Calculated properties

r2SCAN predicts that In2PtAg (P4/mmm) has a bulk modulus K of 104 GPa. PBEsol predicts that Mo3RhPt2 (P4/mmm) has a bulk modulus K of 302 GPa. PBEsol gives NaInZrF6 (P312, no. 149) a bulk modulus K of 22 GPa. SevenNet-0 (machine-learned potential) gives Mg2CdZnO4 (P-4m2, no. 115) a bulk modulus K of 112 GPa. SevenNet-l3i5 (machine-learned potential) gives Al4PAsSb2 (P-4m2, no. 115) a bulk modulus K of 60 GPa. r2SCAN+rVV10 gives MnPbSeTe (P4mm, no. 99) (remark: not the ground state) a bulk modulus K of 45 GPa. PET-OMat-S (machine-learned potential) gives MgZnCuInS4 (I-4) a bulk modulus K of 64 GPa. PBEsol predicts that Sn6SSe4Te (P3m1, no. 156) has a bulk modulus K of 55 GPa. r2SCAN gives IrCu2Al4 (Cmmm, no. 65) a bulk modulus K of 151 GPa. r2SCAN predicts that Mg2AuAg (Fm-3m, no. 225) has a bulk modulus K of 84 GPa. PET-OMAD-S (machine-learned potential) gives Y2ZnAl3 (P6_3/mmc, no. 194) a bulk modulus K of 72 GPa. MACE-MPA-0 (machine-learned potential) predicts that Ga3AlPN3 (Pm) has a bulk modulus K of 106 GPa. SevenNet-l3i5 (machine-learned potential) gives MgLa3O (Pm-3m) a bulk modulus K of 56 GPa. PBEsol predicts that ScZrCu2 (P4mm, no. 99) has a bulk modulus K of 105 GPa. PBEsol predicts that Mn2SiSe4 (Cmmm, no. 65) has a bulk modulus K of 54 GPa. PET-OMAD-S (machine-learned potential) predicts that Ta5Nb2 (R-3m, no. 166) has a bulk modulus K of 166 GPa. PBEsol predicts that MgAgCu (P4/nmm, no. 129) (remark: doubtful: it relaxed to a cell whose proportions differ from the given one's by over 8%) has a bulk modulus K of 87 GPa. PBEsol predicts that Pd2Cu2Zn (I4/mmm) has a bulk modulus K of 175 GPa. HSE06 predicts that HfTaInAl (P4mm, no. 99) has a bulk modulus K of 131 GPa. MACE-MPA-0 (machine-learned potential) gives Mg2HgZnTe4 (I-42m, no. 121) a bulk modulus K of 37 GPa. PBEsol predicts that Hf2NS (P6_3/mmc, no. 194) has a bulk modulus K of 199 GPa. Stillinger-Weber (force field) predicts that HgZn2SeTe2 (Imm2) has a bulk modulus K of 56 GPa. MACE-MPA-0 (machine-learned potential) gives ZrNbMoRu (F-43m, no. 216) a bulk modulus K of 223 GPa. PET-OMat-S (machine-learned potential) predicts that TaWNb2C4 (P3m1, no. 156) has a bulk modulus K of 294 GPa. HISS gives Hf2RhAu3 (P4mm, no. 99) a bulk modulus K of 183 GPa. PBEsol gives HfSi3CGe3 (R3m, no. 160) a bulk modulus K of 97 GPa. rVV10 gives Ta2Mo2S7Se (P3m1) a bulk modulus K of 50 GPa. PBEsol+U predicts that Cu2AlGaTe4 (I-4, no. 82) has a bulk modulus K of 55 GPa. PET-MAD-S 1.6 (machine-learned potential) predicts that CaMg2AsBi (P3m1, no. 156) has a bulk modulus K of 43 GPa. MACE-MPA-0+D3(BJ) (machine-learned potential) gives Mg2Ge2PBi2As (C2, no. 5) (remark: doubtful: it relaxed to a cell whose proportions differ from the given one's by over 8%) a bulk modulus K of 43 GPa. PBEsol gives Y2Ag3 (I4/mmm, no. 139) a bulk modulus K of 82 GPa. HSE06 gives Mo3Au2 (I4/mmm, no. 139) a bulk modulus K of 191 GPa.